First-principles data

Formula	System	Theory	Remark	log10 of the high-pressure-limit rate constant (cm³ molecule⁻¹ s⁻¹) at 100 °C	log10 of the high-pressure-limit rate constant (cm³ molecule⁻¹ s⁻¹) at 200 °C	log10 of the high-pressure-limit rate constant (cm³ molecule⁻¹ s⁻¹) at 300 °C	log10 of the high-pressure-limit rate constant (cm³ molecule⁻¹ s⁻¹) at 400 °C
homogeneous gas reaction MoOCl<sub>3</sub> + SiCl<sub>2</sub> → MoO(SiCl<sub>3</sub>)Cl<sub>2</sub> (bond insertion)	-	transition-state theory with Eckart tunneling on PW6B95-D3(BJ)//ωB97X-D3(BJ)	the same calculation in ωB97M-V missed its lab check on rates; in ωB97M-V at 300 °C it's limited by collisions, so only an upper bound; overstated, as the saddle lies below the reactants; may be far slower at low pressure	-9.6	-9.5	-9.5	-9.4
protonolysis reaction SiF<sub>4</sub>(g) + HI(g) → SiF<sub>3</sub>I(g) + HF(g)	-	transition-state theory with Eckart tunneling on ωB97M-V//ωB97X-D3(BJ)	this method missed its lab check on rates	-37.2	-32.0	-28.5	-26.0
gas-phase reaction SiCl(CH3)3 + Si(NH2)3 → Si(CH3)3 + SiCl(NH2)3	second reactant: a molecular model of a K centre, which is a threefold Si with an unpaired electron; surface modeled: silicon nitride	transition-state theory with Eckart tunneling on r²SCAN-D4//ωB97X-D3(BJ)	not checked against measurements	-22.1	-20.7	-19.7	-19.0
silyl-transfer reaction WOCl<sub>4</sub> + SiH<sub>2</sub>Cl<sub>2</sub> → WO(SiHCl<sub>2</sub>)Cl<sub>3</sub> + HCl in the gas phase	-	transition-state theory with Eckart tunneling on PBE0-D3(BJ)//ωB97X-D3(BJ) (ωB97X-V for some structures)	not checked against measurements	-31.9	-28.2	-25.8	-24.0
the gas-phase abstraction Rh(C2H4)2(acac) + OH → Rh(CH3C(O)CHC(CH2)O)(C2H4)2 + H2O	acac: acetylacetonate	transition-state theory with Eckart tunneling on r²SCAN-D4//ωB97X-D3(BJ)	not checked against measurements	-9.5	-10.0	-10.3	-10.6
the gas-phase reaction Hf(CH3O)3Cp + cyclo[OSiH2OSiH2OSiH2] → Hf(OSiH2OSiH2OSiH2(cyclo[CHCHCHCHCH]))(CH3O)3	second reactant: a molecular model of a siloxane ring of three Si; surface modeled: silica	transition-state theory with Eckart tunneling on r²SCAN-D4//ωB97X-D3(BJ)	not checked against measurements	-33.5	-29.8	-27.4	-25.6
gas-phase reaction CH3CH2OH + Si(OCH3)(OSiH3)3 → CH3OH + Si(OSiH3)3(OCH2CH3)	second reactant: a molecular model of a methoxy group; surface modeled: silica	transition-state theory with Eckart tunneling on ωB97M-V//ωB97X-D3(BJ)	not checked against measurements	-27.3	-25.2	-23.7	-22.6
Cu(dmap)2 + H → Cu(CH<sub>3</sub>N(CH<sub>2</sub>)CH<sub>2</sub>CH(CH<sub>3</sub>)O)(dmap) + H<sub>2</sub> abstraction channel in the gas phase	dmap: 1-dimethylamino-2-propoxide	transition-state theory with Eckart tunneling on r²SCAN-D4//ωB97X-D3(BJ)	not checked against measurements; spin-contaminated	-8.7	-8.7	-8.9	-9.1